Calculated properties

wurtzite AlN with 33.3% Sc on the cation sublattice, the Sc atoms occupying only every other basal plane, supercell of Al32Sc16N48, σij = 0 for all components | r2SCAN+rVV10 (remark: this method missed its lab check) | electronic dielectric constant in the basal plane: 5.04 | electronic contribution-only relative permittivity ε∞,33, 3 ∥ c: 5.11
wurtzite-structure Al0.75Sc0.25N with 18.8% cation-site occupancy by zirconium and 6.25% charge-compensating metal-site vacancies, zero external stress, random alloy modelled by one Al24Sc12Zr9N48 SQS | HSE06 (remark: the same calculation in r2SCAN+rVV10 missed its lab check) | electronic dielectric constant in the basal plane: 5.24 | electronic contribution-only relative permittivity ε∞,33, 3 ∥ c: 5.56
wurtzite-type Al0.67Sc0.33N with zinc substituted on 8.33% and titanium on 8.33% of the cation sites, zero external stress, random alloy modelled by one Al24Sc16Ti4Zn4N48 SQS | PBEsol (remark: the same calculation in r2SCAN+rVV10 missed its lab check) | electronic dielectric constant in the basal plane: 6.01 | electronic contribution-only relative permittivity ε∞,33, 3 ∥ c: 6.51
wurtzite-type AlN with magnesium substituted on 8.33% and zirconium on 8.33% of the cation sites, (0001) film, equibiaxial strain -2%, one SQS realization, cell contents Al40Mg4Zr4N48 | r2SCAN+rVV10 (remark: this method missed its lab check) | electronic dielectric constant in the basal plane: 4.55 | electronic contribution-only relative permittivity ε∞,33, 3 ∥ c: 4.81
wurtzite GaN with Y on 33.3% of the cation sites, (0001) film at -1% biaxial strain, one quasi-random Ga32Y16N48 cell | r2SCAN+rVV10 (remark: this method missed its lab check) | electronic dielectric constant in the basal plane: 5.99 | electronic contribution-only relative permittivity ε∞,33, 3 ∥ c: 6.05
wz-Al0.67Sc0.33N alloyed with P at an anion fraction of 2.08%, zero external stress, random alloy modelled by one Al32Sc16PN47 SQS | HSE06 (remark: the same calculation in r2SCAN+rVV10 missed its lab check) | electronic dielectric constant in the basal plane: 4.83 | electronic contribution-only relative permittivity ε∞,33, 3 ∥ c: 5.08
wurtzite AlN with Y on 33.3% of the cation sites, (0001) film at +1% biaxial strain, one quasi-random Al32Y16N48 cell | r2SCAN (remark: the same calculation in r2SCAN+rVV10 missed its lab check) | electronic dielectric constant in the basal plane: 5.16 | electronic contribution-only relative permittivity ε∞,33, 3 ∥ c: 5.23
wurtzite-type GaN with calcium substituted on 16.7% and titanium on 16.7% of the cation sites, zero external stress, random alloy modelled by one Ga32Ca8Ti8N48 SQS | LDA (remark: the same calculation in r2SCAN+rVV10 missed its lab check) | electronic dielectric constant in the basal plane: 6.51 | electronic contribution-only relative permittivity ε∞,33, 3 ∥ c: 6.69
wurtzite-type GaN with magnesium substituted on 8.33% and silicon on 8.33% of the cation sites, zero external stress, random alloy modelled by one Ga40Mg4Si4N48 SQS | LDA (remark: the same calculation in r2SCAN+rVV10 missed its lab check) | electronic dielectric constant in the basal plane: 5.49 | electronic contribution-only relative permittivity ε∞,33, 3 ∥ c: 5.67
wurtzite-type GaN with zinc substituted on 33.3% and niobium on 16.7% of the cation sites, zero external stress, random alloy modelled by one Ga24Zn16Nb8N48 SQS | r2SCAN+rVV10 (remark: this method missed its lab check) | electronic dielectric constant in the basal plane: 6.64 | electronic contribution-only relative permittivity ε∞,33, 3 ∥ c: 7.02
w-Al0.75Sc0.25N:(Zn,O) with Zn substituting 2.08% of cations and O substituting 2.08% of anions, zero external stress, random alloy modelled by one Al35Sc12ZnN47O SQS | HSE06 (remark: the same calculation in r2SCAN+rVV10 missed its lab check) | electronic dielectric constant in the basal plane: 4.60 | electronic contribution-only relative permittivity ε∞,33, 3 ∥ c: 4.78
Ga0.75Sc0.25N (wurtzite), In content 8.33% of cation sites, zero external stress, random alloy modelled by one Ga32Sc12In4N48 SQS | LDA (remark: the same calculation in r2SCAN+rVV10 missed its lab check) | electronic dielectric constant in the basal plane: 6.16 | electronic contribution-only relative permittivity ε∞,33, 3 ∥ c: 6.37